1. tetragonal La6AgGa(100) surface [I4/mmm, tetragonal], 8.0 Å film: HSE06 electronic density of states near the Fermi level (within about 0.2 eV) 0.859 states/eV per atom
2. Hf2Ti3CN4 [I4mm], (110) surface, 8.7 Å film: HSEsol electronic density of states near the Fermi level (within about 0.2 eV) 0.240 states/eV per atom
3. tetragonal InSn3 [I4/mmm, tetragonal]: HSE06 electronic density of states near the Fermi level (within about 0.2 eV) 0.445 states/eV per atom, average vF 12.75 10⁵ m/s
4. orthorhombic FePt3Ni4(010) surface [Immm, orthorhombic], 5.6 Å film: LDA electronic density of states near the Fermi level (within about 0.2 eV) 1.583 states/eV per atom, largest local magnetic moment (spin contribution) 3.274 μ_B
5. tetragonal CoAg2Cu2(101) surface [I4/mmm, tetragonal], 8.1 Å film: GAM electronic density of states near the Fermi level (within about 0.2 eV) 0.782 states/eV per atom, spin polarization P close to the Fermi level -60.79 %, largest local magnetic moment (spin contribution) 1.870 μ_B
6. orthorhombic Y3Au2Zn3(110) surface [Cmcm, orthorhombic], 8.1 Å film: TASK electronic density of states near the Fermi level (within about 0.2 eV) 0.668 states/eV per atom
7. Ti3NiS6 [R-3], (11-20) surface, 5.8 Å film: PBEsol electronic density of states near the Fermi level (within about 0.2 eV) 0.290 states/eV per atom
8. trigonal platinum monoboride(10-10) surface [P-3m1, trigonal], 13.3 Å film: r2SCAN+SOC electronic density of states near the Fermi level (within about 0.2 eV) 0.206 states/eV per atom
9. YRh2Ga2 [P4/nmm]: LDA electronic density of states near the Fermi level (within about 0.2 eV) 0.512 states/eV per atom
10. La6CuSe5 [C2/m], (010) surface, 6.4 Å film: HSEsol electronic density of states near the Fermi level (within about 0.2 eV) 0.507 states/eV per atom
11. tetragonal Ba5Ga [P4/mmm, tetragonal]: rVV10 electronic density of states near the Fermi level (within about 0.2 eV) 1.489 states/eV per atom, Voigt–Reuss–Hill shear modulus 6.97 GPa, VRH-averaged elastic modulus E 17.45 GPa, c11 28.67 GPa, c12 3.44 GPa, c13 7.07 GPa
12. orthorhombic selenium(001) surface [Cmcm, orthorhombic], 11.3 Å film: HSEsol (remark: doubtful) electronic density of states near the Fermi level (within about 0.2 eV) 0.208 states/eV per atom
13. monoclinic Ca3Zn2Si4(110) surface [C2/m, monoclinic], 7.7 Å film: PBEsol electronic density of states near the Fermi level (within about 0.2 eV) 0.324 states/eV per atom
14. orthorhombic CoNi2Te2(010) surface [Ibam, orthorhombic], 10.4 Å film: MS-B86bl electronic density of states near the Fermi level (within about 0.2 eV) 0.675 states/eV per atom
15. MoIr5 [C2/m], (110) surface, 10.4 Å film: r²SCAN electronic density of states near the Fermi level (within about 0.2 eV) 0.977 states/eV per atom
16. TiPt3Si6 [P3m1]: r2SCAN+SOC electronic density of states near the Fermi level (within about 0.2 eV) 0.372 states/eV per atom